Simulation summary

## W2VCN2 (P3m1), O_i (q = 0), supercell size: 24 atoms
vdW-DF3-opt1 results
density of states within about 0.4 eV of the Fermi energy: 0.366 states/eV per atom